Computed values

hexagonal lanthanum(III) oxide [P-3m1], point defect Va(O), charge -1, spin 1/2, on the O site with 6 La at a mean 2.73 Å, about C3v symmetry, nucleus: La with 6 O at 2.34 to 2.73 Å, 6.13 Å from the atom with the most spin, mean of 3 alike
functional: HSE06 hybrid DFT
remark: hardly checked against measurements for such a metal; this charge is never the stable one; the defect's images may have set the spin's place; the orbital term is left out, and may be large; the isotropic part lacks core polarization
¹³⁹La A-tensor principal component (smallest in magnitude): -6.35 MHz
principal ¹³⁹La hyperfine coupling of second-largest magnitude: -6.78 MHz
principal ¹³⁹La hyperfine coupling of largest magnitude: -8.75 MHz